First-principles data

At the SevenNet-l3i5 (machine-learned potential) level, BaCaZr2O6 (space group Cmmm, No. 65) shows a volume of 15 Å³/atom.